Calculations on In$_6$N$_5$P [P3m1] with r2SCAN yield a D(E) averaged from about 0.4 eV below to about 0.4 eV above E$_F$ of 0.056 states/eV per atom.
Calculations on NiPtSi$_2$ [Pm] with PBEsol yield a D(E) averaged from about 0.4 eV below to about 0.4 eV above E$_F$ of 0.287 states/eV per atom.
With PBE, we obtain for TaVO4 [Cmmm] (no spin) (remark: doubtful) a D(E) averaged from about 0.4 eV below to about 0.4 eV above E$_F$ of 0.884 states/eV per atom.
With LDA, we obtain for Hf2S2SeTe [Cm] (+2.25% shear strain between [010] and [100]) (remark: doubtful: the cells may differ in a second way, such as a distortion that only some of them made, so their differences needn't come from the stated change) a D(E) averaged from about 0.4 eV below to about 0.4 eV above E$_F$ of 0.173 states/eV per atom.
Calculations on VHfSe$_4$ [Pc] with r2SCAN yield a D(E) averaged from about 0.4 eV below to about 0.4 eV above E$_F$ of 0.380 states/eV per atom, an electron spin polarization in an energy window around E$_F$ of 71.55 % and a largest atomic spin magnetic moment of 1.691 μB.
With PBEsol, we obtain for InMn$_3$C [Pm$\bar{3}$m] (spin polarization neglected) a D(E) averaged from about 0.4 eV below to about 0.4 eV above E$_F$ of 1.653 states/eV per atom and a ΔE vs. FM start of 175.6 meV per Mn atom.
With WC, we obtain for Co$_6$MgGe$_3$Si$_3$ [P$\bar{6}$m2] a D(E) averaged from about 0.4 eV below to about 0.4 eV above E$_F$ of 0.533 states/eV per atom.
Calculations on Co7FeNi8 [Fmmm] with r2SCAN+rVV10 yield a D(E) averaged from about 0.4 eV below to about 0.4 eV above E$_F$ of 0.790 states/eV per atom, an electron spin polarization in an energy window around E$_F$ of -65.37 % and a largest atomic spin magnetic moment of 3.089 μB.
With PBEsol, we obtain for Li4Fe3CoS8 [R-3m] (remark: doubtful) a D(E) averaged from about 0.4 eV below to about 0.4 eV above E$_F$ of 0.562 states/eV per atom.
With PBEsol, we obtain for ZnLiC$_{12}$ [P6/mmm] (biaxial ε$_∥$ = -1.6%, (11$\bar{2}$0) plane) a D(E) averaged from about 0.4 eV below to about 0.4 eV above E$_F$ of 0.133 states/eV per atom.
Calculations on Co$_7$Mo$_3$W$_3$ [R3m] (+2% [0001] uniaxial strain) with PBEsol yield a D(E) averaged from about 0.4 eV below to about 0.4 eV above E$_F$ of 1.165 states/eV per atom, an electron spin polarization in an energy window around E$_F$ of -4.93 %, a largest atomic spin magnetic moment of 0.900 μB, an E$_{strained}$ − E$_{unstrained}$ of 7.262 meV per atom and a uniaxial stress σ (positive in tension) of 9.295 GPa.
Calculations on MoWTa$_2$Si$_8$ [Cmm2] with PBE yield a D(E) averaged from about 0.4 eV below to about 0.4 eV above E$_F$ of 0.246 states/eV per atom.
Calculations on tetragonal ruthenium platinum nickel silicide (RuPtNi$_{4}$Si$_{6}$) [I$\bar{4}$2m] with r2SCAN yield a D(E) averaged from about 0.4 eV below to about 0.4 eV above E$_F$ of 0.451 states/eV per atom.
Experiment gives InAs (F-43m) a Young's modulus of 74 GPa, a Poisson's ratio of 0.28 (polycrystal), a longitudinal speed of sound of 4.28 km/s and a transverse speed of sound of 2.35 km/s. Experiment gives InAs (zincblende, F-43m) a shear modulus of 31.4 GPa (isotropic polycrystal average). Calculations on InAs [Immm] with PBE+D4 yield a D(E) averaged from about 0.4 eV below to about 0.4 eV above E$_F$ of 0.518 states/eV per atom, a Hill-averaged shear modulus G$_H$ of 28.00 GPa, a VRH-averaged elastic modulus E of 74.00 GPa, a Poisson's ratio (Voigt–Reuss–Hill average) of 0.322, a longitudinal acoustic velocity (polycrystalline average) of 3.945 km s⁻¹ and a transverse elastic wave velocity in the polycrystal of 2.023 km s⁻¹.
Calculations on Ti5VC6 [C2/m] with PBEsol yield a D(E) averaged from about 0.4 eV below to about 0.4 eV above E$_F$ of 0.249 states/eV per atom.
With r2SCAN, we obtain for Pd$_9$PtFe$_2$ [P4/mmm] a D(E) averaged from about 0.4 eV below to about 0.4 eV above E$_F$ of 0.845 states/eV per atom, an electron spin polarization in an energy window around E$_F$ of -40.15 % and a largest atomic spin magnetic moment of 3.532 μB.
Calculations on Hf2Zr5N7 [C2/m] with PBE yield a D(E) averaged from about 0.4 eV below to about 0.4 eV above E$_F$ of 0.315 states/eV per atom.
With optB86b-vdW, we obtain for Mo3Si5C8 [P3m1] (+2% biaxial strain in the (10-10) plane, other dimensions held) a D(E) averaged from about 0.4 eV below to about 0.4 eV above E$_F$ of 0.416 states/eV per atom.
Calculations on MoReO$_6$ [P4/nmm] (biaxial ε$_∥$ = -4.5%, (001) plane) with r2SCAN yield a D(E) averaged from about 0.4 eV below to about 0.4 eV above E$_F$ of 0.149 states/eV per atom and a mean in-plane normal stress in the tension-positive convention of -9.022 GPa.
With r2SCAN, we obtain for RuZrSr$_2$O$_6$ [P4/mbm] (+1% [110] uniaxial strain) a D(E) averaged from about 0.4 eV below to about 0.4 eV above E$_F$ of 0.361 states/eV per atom.
Calculations on Al$_4$NiCo [P4/nmm] with WC yield a D(E) averaged from about 0.4 eV below to about 0.4 eV above E$_F$ of 0.558 states/eV per atom.
With r2SCAN+D3(BJ), we obtain for simple cubic Sn (relaxed from Pm-3m) a D(E) averaged from about 0.4 eV below to about 0.4 eV above E$_F$ of 0.545 states/eV per atom.
Calculations on Al$_9$Ir$_2$ [P2$_1$/c] (-2.4% [001] uniaxial strain) with LDA yield a D(E) averaged from about 0.4 eV below to about 0.4 eV above E$_F$ of 0.218 states/eV per atom.
With PBEsol, we obtain for WTaCN [P31m] (using the TaNbCN cell parameters) a D(E) averaged from about 0.4 eV below to about 0.4 eV above E$_F$ of 0.129 states/eV per atom.